Computed values

According to HSE06 + spin-orbit coupling, free holes in triclinic BaGa₂GeSe₆ in No. 1 has a peak τ-scaled power factor σS²/τ at 300 K under the constraint abs(S) ≥ 100 μV K⁻¹ of 14 ×10¹⁰ W/(m K² s).
At the r2SCAN + spin-orbit coupling level, conduction-band electrons in triclinic BaMgZn₂F₈ in No. 2 shows a (S²σ/τ)_max at T = 300 K of 3.1 ×10¹⁰ W/(m K² s), a (S²σ/τ)_max at T = 600 K of 8.6 ×10¹⁰ W/(m K² s) and a (S²σ/τ)_max at T = 900 K of 16 ×10¹⁰ W/(m K² s).
According to r2SCAN + spin-orbit coupling, free holes in tetragonal Ba₂HfTe₂S₂ in No. 139 (remark: The undoped crystal's own electrons and holes change the coefficient by 10 μV/K or more up to 10¹⁸ per cm³ at 300 K, up to 10¹⁹ at 600 K and up to 10²⁰ at 900 K, and the second set's often at heavier doping and lower temperature too. Those values, of which some even have their sign reversed, hang on the gap, and on giving electrons and holes the same relaxation time. r2SCAN usually makes a gap too narrow. HSE06 gives these bands a gap of 0.56 eV) has a peak τ-scaled power factor σS²/τ at 300 K under the constraint abs(S) ≥ 100 μV K⁻¹ of 4.0 ×10¹⁰ W/(m K² s).
According to HSE06 + spin-orbit coupling, electrons in ZrCl4 in P2/c has a (S²σ/τ)_max at T = 300 K of 13 ×10¹⁰ W/(m K² s), a (S²σ/τ)_max at T = 600 K of 16 ×10¹⁰ W/(m K² s) and a (S²σ/τ)_max at T = 900 K of 15 ×10¹⁰ W/(m K² s).
According to HSE06 + spin-orbit coupling, free holes in monoclinic Ca₂P₂S₆ in No. 14 has a (S²σ/τ)_max at T = 300 K of 15 ×10¹⁰ W/(m K² s), a (S²σ/τ)_max at T = 600 K of 22 ×10¹⁰ W/(m K² s) and a (S²σ/τ)_max at T = 900 K of 23 ×10¹⁰ W/(m K² s).
According to r2SCAN + spin-orbit coupling, conduction-band electrons in orthorhombic CdSO₄ in No. 63 has a (S²σ/τ)_max at T = 300 K of 2.8 ×10¹⁰ W/(m K² s), a (S²σ/τ)_max at T = 600 K of 7.7 ×10¹⁰ W/(m K² s) and a (S²σ/τ)_max at T = 900 K of 14 ×10¹⁰ W/(m K² s).
According to HSE06 + spin-orbit coupling, free holes in monoclinic SrCa₅S₆ in No. 12 has a (S²σ/τ)_max at T = 300 K of 8.8 ×10¹⁰ W/(m K² s), a (S²σ/τ)_max at T = 600 K of 29 ×10¹⁰ W/(m K² s) and a (S²σ/τ)_max at T = 900 K of 52 ×10¹⁰ W/(m K² s).
At the HSE06 + spin-orbit coupling level, holes in 3R-MoS2 in R3m shows a (S²σ/τ)_max at T = 300 K of 3.5 ×10¹⁰ W/(m K² s), a (S²σ/τ)_max at T = 600 K of 9.8 ×10¹⁰ W/(m K² s) and a (S²σ/τ)_max at T = 900 K of 21 ×10¹⁰ W/(m K² s).
According to r2SCAN + spin-orbit coupling, free holes in monoclinic Y₂MgTe₄ in No. 12 (remark: The undoped crystal's own electrons and holes change the coefficient by 10 μV/K or more up to 10¹⁸ per cm³ at 900 K, and the second set's often at heavier doping and lower temperature too. Those values hang on the gap, and on giving electrons and holes the same relaxation time. r2SCAN usually makes a gap too narrow. HSE06 gives these bands a gap of 1.25 eV) has a peak τ-scaled power factor σS²/τ at 300 K under the constraint abs(S) ≥ 100 μV K⁻¹ of 5.7 ×10¹⁰ W/(m K² s).
According to r2SCAN + spin-orbit coupling, conduction-band electrons in scheelite-type LiBiF₄ (remark: The electrons are so heavy that they may hop rather than move in bands, which the calculation assumes) has a (S²σ/τ)_max at T = 300 K of 15 ×10¹⁰ W/(m K² s), a (S²σ/τ)_max at T = 600 K of 16 ×10¹⁰ W/(m K² s) and a (S²σ/τ)_max at T = 900 K of 15 ×10¹⁰ W/(m K² s).
At the r2SCAN + spin-orbit coupling level, conduction-band electrons in hexagonal BaZn₃ScGaO₇ in No. 186 shows a (S²σ/τ)_max at T = 300 K of 2.4 ×10¹⁰ W/(m K² s), a (S²σ/τ)_max at T = 600 K of 6.5 ×10¹⁰ W/(m K² s) and a (S²σ/τ)_max at T = 900 K of 12 ×10¹⁰ W/(m K² s).
According to r2SCAN + spin-orbit coupling, holes in Cu2MgS2 in P-3m1 has a (S²σ/τ)_max at T = 300 K of 13 ×10¹⁰ W/(m K² s), a (S²σ/τ)_max at T = 600 K of 29 ×10¹⁰ W/(m K² s) and a (S²σ/τ)_max at T = 900 K of 58 ×10¹⁰ W/(m K² s).
At the HSE06 + spin-orbit coupling level, conduction-band electrons in tetragonal ordered Mg₀.₇₅Cd₀.₂₅Te in No. 115 shows a (S²σ/τ)_max at T = 300 K of 1.7 ×10¹⁰ W/(m K² s), a (S²σ/τ)_max at T = 600 K of 4.5 ×10¹⁰ W/(m K² s) and a (S²σ/τ)_max at T = 900 K of 13 ×10¹⁰ W/(m K² s).
According to r2SCAN + spin-orbit coupling, electrons in K2LiAlP2 in Ibam has a (S²σ/τ)_max at T = 300 K of 14 ×10¹⁰ W/(m K² s), a (S²σ/τ)_max at T = 600 K of 35 ×10¹⁰ W/(m K² s) and a (S²σ/τ)_max at T = 900 K of 53 ×10¹⁰ W/(m K² s).
According to r2SCAN + spin-orbit coupling, conduction-band electrons in orthorhombic TaIrSi in No. 62 (remark: The undoped crystal's own electrons and holes change the coefficient by 10 μV/K or more up to 10²¹ per cm³ at 300 K, up to 10²¹ at 600 K and up to 10²¹ at 900 K, and the second set's often at heavier doping and lower temperature too. Those values hang on the overlap, and on giving electrons and holes the same relaxation time. HSE06 gives these bands no gap) has a (S²σ/τ)_max at T = 300 K of 0.046 ×10¹⁰ W/(m K² s), a (S²σ/τ)_max at T = 600 K of 0.33 ×10¹⁰ W/(m K² s) and a (S²σ/τ)_max at T = 900 K of 0.91 ×10¹⁰ W/(m K² s).
According to HSE06 + spin-orbit coupling, electrons in TiCoBi in F-43m has a (S²σ/τ)_max at T = 300 K of 16 ×10¹⁰ W/(m K² s), a (S²σ/τ)_max at T = 600 K of 43 ×10¹⁰ W/(m K² s) and a (S²σ/τ)_max at T = 900 K of 71 ×10¹⁰ W/(m K² s).
According to r2SCAN + spin-orbit coupling, holes in NH4AgMoS4 in I-4 (remark: The undoped crystal's own electrons and holes change the coefficient by 10 μV/K or more up to 10¹⁸ per cm³ at 900 K, and the second set's often at heavier doping and lower temperature too. Those values hang on the gap, and on giving electrons and holes the same relaxation time. r2SCAN usually makes a gap too narrow. HSE06 gives these bands a gap of 2.02 eV) has a (S²σ/τ)_max at T = 300 K of 24 ×10¹⁰ W/(m K² s), a (S²σ/τ)_max at T = 600 K of 39 ×10¹⁰ W/(m K² s) and a (S²σ/τ)_max at T = 900 K of 53 ×10¹⁰ W/(m K² s).
At the HSE06 + spin-orbit coupling level, conduction-band electrons in tetragonal AgCNH₂S₂ in No. 122 shows a (S²σ/τ)_max at T = 300 K of 6.7 ×10¹⁰ W/(m K² s), a (S²σ/τ)_max at T = 600 K of 16 ×10¹⁰ W/(m K² s) and a (S²σ/τ)_max at T = 900 K of 22 ×10¹⁰ W/(m K² s).
At the HSE06 + spin-orbit coupling level, conduction-band electrons in tetragonal SrMgBiF in No. 129 shows a (S²σ/τ)_max at T = 300 K of 6.0 ×10¹⁰ W/(m K² s), a (S²σ/τ)_max at T = 600 K of 21 ×10¹⁰ W/(m K² s) and a (S²σ/τ)_max at T = 900 K of 41 ×10¹⁰ W/(m K² s).
At the HSE06 + spin-orbit coupling level, conduction-band electrons in orthorhombic La₂WN₄ in No. 70 shows a (S²σ/τ)_max at T = 300 K of 2.9 ×10¹⁰ W/(m K² s), a (S²σ/τ)_max at T = 600 K of 8.0 ×10¹⁰ W/(m K² s) and a (S²σ/τ)_max at T = 900 K of 14 ×10¹⁰ W/(m K² s).
According to r2SCAN + spin-orbit coupling, electrons in Na2LiAlP2 in Cmce has a (S²σ/τ)_max at T = 300 K of 12 ×10¹⁰ W/(m K² s), a (S²σ/τ)_max at T = 600 K of 25 ×10¹⁰ W/(m K² s) and a (S²σ/τ)_max at T = 900 K of 40 ×10¹⁰ W/(m K² s).
At the HSE06 + spin-orbit coupling level, free holes in orthorhombic BaLaAgTeS₂ in No. 63 shows a (S²σ/τ)_max at T = 300 K of 8.8 ×10¹⁰ W/(m K² s), a (S²σ/τ)_max at T = 600 K of 16 ×10¹⁰ W/(m K² s) and a (S²σ/τ)_max at T = 900 K of 22 ×10¹⁰ W/(m K² s).
At the r2SCAN + spin-orbit coupling level, conduction-band electrons in monoclinic BaAl₂As₂ in No. 14 shows a (S²σ/τ)_max at T = 300 K of 11 ×10¹⁰ W/(m K² s), a (S²σ/τ)_max at T = 600 K of 26 ×10¹⁰ W/(m K² s) and a (S²σ/τ)_max at T = 900 K of 36 ×10¹⁰ W/(m K² s).
According to r2SCAN + spin-orbit coupling, free holes in tetragonal Ti₃Ni₄Bi₂Sb₂ in No. 121 (remark: The undoped crystal's own electrons and holes change the coefficient by 10 μV/K or more up to 10¹⁹ per cm³ at 600 K and up to 10²⁰ at 900 K, and the second set's often at heavier doping and lower temperature too. Those values, of which some even have their sign reversed, hang on the gap, and on giving electrons and holes the same relaxation time. HSE06 gives these bands a gap of 0.63 eV) has a (S²σ/τ)_max at T = 300 K of 8.8 ×10¹⁰ W/(m K² s), a (S²σ/τ)_max at T = 600 K of 19 ×10¹⁰ W/(m K² s) and a (S²σ/τ)_max at T = 900 K of 32 ×10¹⁰ W/(m K² s).